DFT results

Rb4CaBr6 (R-3c), neutral missing Ca atom, 44-site supercell | LDA | net spin moment of the cell: 2 μB | largest spin moment on one atom: 0.234 μB